Simulation summary

Compound & Case & Functional & Remark & Gibbs free energy at 25 °C of the upper point relative to the lower point (points taken from the ωB97M-V barrier) [kJ/mol] \\
\hline
the aqueous oxidation of the Si-Si bond of Si(SiH3)2(OH)-SiH3 (a cluster model of silicon) by H2O2 with HF & 3 further explicit waters, etchant at 1 mol/L, its parts already together, one-step oxidation & B3LYP-D4/C-PCM & this method missed its lab check & 96.0 \\
hydrolysis of the Zr–O bond in the ZrO₂ cluster model Zr(OH)₃-OZr(OH)₃ by H2O in aqueous solution & microsolvated by 3 additional waters, hydrolysis in pure water & B3LYP-D4/C-PCM & this method missed its lab check; the metal has fewer neighbors than in many solids, so may react far more easily than its film; the metal may hold too few waters; ωB97M-V's barriers on metals are below measured ones; forms with a further bridge, which can be much lower, were left out & 51.3 \\
aqueous oxidation of the Si-Si bond of Si(AsH2)(SiH3)(OH)-SiH3 (a cluster model of silicon with arsenic) by peracetic acid & 3 extra explicit H2O, [etchant] = 1 M, multistep oxidation pathway & B3LYP-D4/C-PCM & this method missed its lab check & 76.5 \\
aqueous oxidation of the Si-H bond of Si(SiH3)(PH2)(OH)-H (a cluster model of silicon with phosphorus) by peracetic acid & 3 extra explicit H2O, [etchant] = 1 M, multistep oxidation pathway & B3LYP-D4/C-PCM & this method missed its lab check & 94.6 \\